{"formula": "4H-CSi", "sg": "#186", "case": "defect pair of a scandium dopant on a silicon site and silicon on the carbon site, 4H polytype, charge 0, spin 1/2, on the quasi-cubic site of C and the quasi-cubic site of Si, about C3v symmetry, nucleus: C with 4 Si at 1.96 to 1.99 Å and 1 Sc at 2.28 Å, 4.81 Å from the atom with the most spin", "xc": "PBEsol on HSE06 geometries", "A_iso(¹³C) [MHz]": -0.46, "b(¹³C) (where A∥ = a + 2b) [MHz]": 1.79, "net unpaired spin inside the atomic Voronoi polyhedron [electrons]": 0.014}
{"formula": "NF₃/GaN(101̄0) adsorption system with a bare substrate", "case": "coverage 1.01 per nm², reacted: split into N2 (with N from the surface, on Ga) and 3 × F (on Ga), 3 F-N bonds opened", "xc": "RPBE-D3//r²SCAN+rVV10", "remark": "not checked against measurements; other products may be lower", "ΔE_ads, reactive, from the gas phase (exothermic < 0) [eV]": -9.24}
{"formula": "a-In–Ga–Zn–O with cation ratio In:Ga:Zn = 1:2:1", "case": "O atom (bonded to 2 Ga and 2 Zn at 1.84 to 2.09 Å), quenched structure 5, no defects", "xc": "LAK on r²SCAN geometries", "remark": "such values missed their lab check; a learned potential made the glass", "C_Q(¹⁷O) [MHz]": -2.51}
{"formula": "silylation channel of the gas-phase IrCl(CO)₃ + Si₂Cl₆ reaction leading to Ir(SiCl₃)(CO)₃ + SiCl₄", "xc": "ωB97X-D3(BJ)", "newly formed Ir–Si bond distance in product 1 [angstrom]": 2.40, "Mayer bond order of the first product's new iridium–silicon bond": 0.79, "first product's Hirshfeld charge on iridium [e]": -0.09, "new Si–Cl bond length in the second product [angstrom]": 2.02, "second-product Mayer bond order for the newly created Si–Cl bond": 1.25, "charge on the silicon centre in the second product by Hirshfeld partitioning [e]": 0.34}
{"formula": "SiCl₂ on Si-precovered (14.8 nm⁻²), Si-terminated Mo₃Si(110)", "case": "1.35 nm² surface supercell", "xc": "optB88-vdW//rev-vdW-DF2", "remark": "the same calculation in rev-vdW-DF2 missed its lab check on clean surfaces; an adsorbed state may be short-lived; the layer has a lower arrangement that the search missed", "energy of adsorption (negative = exothermic) [eV]": -1.85, "change in adsorption energy relative to the clean surface (positive = weaker binding) [eV]": 0.48}
{"formula": "SnF₄ bulk phase", "sg": "I4/mmm", "case": "etch reaction SnF4(s) + 3 CH3COOH(g) → SnF(CH3COO)3(g) + 3 HF(g)", "xc": "r²SCAN+rVV10", "net reaction energy per atom removed [eV]": 1.34}
{"formula": "solid C6H14S2Te (SMILES CC(C)S[Te]SC(C)C)", "case": "molecular crystal, space group P-1, 2 formula units per primitive cell", "xc": "r²SCAN-D4//rev-vdW-DF2", "remark": "the same calculation in rev-vdW-DF2 missed its lab check on differences between like compounds; melting and decomposition are ignored", "decimal logarithm of the saturated vapour pressure in Pa at 25 °C": 1.2, "decimal logarithm of the saturated vapour pressure in Pa at 75 °C": 3.3, "decimal logarithm of the saturated vapour pressure in Pa at 125 °C": 5.0, "decimal logarithm of the saturated vapour pressure in Pa at 175 °C": 6.2, "temperature for a sublimation pressure of 1 Torr [K]": 318}
{"formula": "H-covered Si(111)", "case": "reaction CH3(g) + H* → CH4(g) (abstraction by a radical) at a surface Si atom, surface cell area 1.15 nm²", "xc": "RPBE//r²SCAN+rVV10", "remark": "not checked against measurements", "binding energy before reaction (negative if bound) [eV]": 0.03, "E_rxn (separated products vs. separated reactants) [eV]": -1.31, "ΔE_rxn from the separated reactants to the adsorbed products, prior to desorption [eV]": -1.26, "energy needed to release the adsorbed product into the gas phase [eV]": -0.05}
{"formula": "(100)-oriented LiF surface", "case": "ligand transfer F* + SnCl2 → Cl* + SnFCl, which hands Cl to a top Li atom (originally bonded to 5 F), surface unit cell of 1.18 nm²", "xc": "r²SCAN+rVV10", "remark": "the product has a lower form", "Cl-Li distance of the newly formed bond in the product [angstrom]": 2.31}
{"formula": "SiCl₄* dissociation to SiCl₃* + Cl* on the (112) face of Si-terminated tetragonal WSi₂ carrying 9.6 CO per nm²", "case": "1.24 nm² surface supercell", "xc": "harmonic transition-state theory on optB88-vdW//rev-vdW-DF2", "remark": "the same calculation in rev-vdW-DF2 missed its lab check on clean surfaces' barriers; the surface itself rearranges; the layer rearranges into a lower form than its reference; the layer has a lower arrangement that the search missed; the barrier may be too high, as the path starts above the reactants' lowest state; counts from the reactant's rearranged layer; the top may be too high, as its layer is in a higher form than the reactant's; the search may have missed a lower arrangement of the layer; may include a further rebuilding of the surface; the layer is metastable; the barrier may be too low, as DFT didn't follow the whole path; may be too fast, as any rise to the separated fragments isn't counted", "log10 k_fwd (s⁻¹) at 200 °C": -4.4, "log10 k_fwd (s⁻¹) at 300 °C": -1.4, "log10 k_fwd (s⁻¹) at 400 °C": 0.8}
{"formula": "the reaction cyclo[CCH(O)CH2CH2CHCHCH2CH2]* → cyclo[CCH(O)CH2CH2CCHCH2CH2]* + H* on Ir(100)", "xc": "harmonic transition-state theory on RPBE//rev-vdW-DF2", "log10 k_fwd (s⁻¹) at 200 °C": 12.5, "log10 k_fwd (s⁻¹) at 300 °C": 12.6, "log10 k_fwd (s⁻¹) at 400 °C": 12.7, "log10 of the backward rate constant in site⁻¹ s⁻¹ at 300 °C and unit coverages": 7.1}
{"formula": "first intermediate (IM1) in the aqueous reaction of the HF₂⁻ ion with Si(NH₂)₂(OH)-NHSiH₃ (silicon nitride cluster model, Si-N cleavage)", "case": "no further explicit waters, etchant at 1 mol/L, associative path; at this point: adduct", "xc": "B3LYP-D4/C-PCM", "interatomic distance r(Si-N) for the bond to the departing group [angstrom]": 1.747, "internuclear separation R(Si–F) of the new bond [angstrom]": 1.728, "angle between the newly formed bond and the leaving-group bond [deg]": 90}
{"formula": "adlayer of hfac on Al/Cu-terminated θ-CuAl2(101)", "case": "1.88 nm² cell, hfac: hexafluoroacetylacetonate", "xc": "rev-vdW-DF2", "electron work function at a surface coverage of 1.1 nm⁻² [eV]": 5.22, "q_Bader per adsorbate (average, 1.1 nm⁻²) [e]": -2.36, "electron work function at a surface coverage of 1.6 nm⁻² [eV]": 5.10, "q_Bader per adsorbate (average, 1.6 nm⁻²) [e]": -1.98}
{"formula": "film of HfO₂ on nitrided-SiO₂/Si(001)", "case": "Si atom (bonded to 1 F at 1.59 Å, 1 O at 1.64 Å and 2 Si at 2.34 Å; bonded to the added F; 0.5 Å into the Si from the Si/SiO2 interface at the channel's upper face) at a Si dangling bond (backed by two Si and one O) with added F (charge 0; 0.2 Å into the amorphous SiO2 from the Si/SiO2 interface at the channel's upper face) in a stack", "xc": "DFT-HSE06", "remark": "one small model of the interface", "ground-state IAO charge of Si [e]": 1.15}
{"formula": "monoclinic ZrO2", "sg": "P21/c", "case": "C on O's site next to Sr on Zr's site, charge +1, spin 1/2, on the O site with 3 Zr at a mean 2.09 Å, about C1 symmetry, nucleus: O with 4 Zr at 2.09 to 2.35 Å, 2.58 Å from the atom with the most spin", "xc": "DFT-HSE06", "remark": "this charge is never the stable one", "isotropic hyperfine interaction with the oxygen-17 nucleus [MHz]": -3.10, "axial component of the ¹⁷O hyperfine tensor, (A∥ − A_iso)/2 [MHz]": -2.39, "¹⁷O nuclear quadrupole coupling e²Qq/h [MHz]": -1.24, "quadrupole asymmetry parameter": 0.31, "net unpaired spin inside the atomic Voronoi polyhedron [electrons]": 0.019, "p-orbital spin population in the atom's PAW sphere [electrons]": 0.009}
{"formula": "α-Al₂O₃", "sg": "#167", "case": "defect pair of an yttrium dopant on an aluminum site and an oxygen vacancy, overall spin moment 1 μB when the defect charge is +3, 0 μB when it is +2", "xc": "DFT-HSE06", "generalized coordinate change ΔQ, charge states +3/+2 [amu^½ Å]": 1.63, "maximum atomic displacement between charge states +3 and +2 [angstrom]": 0.15}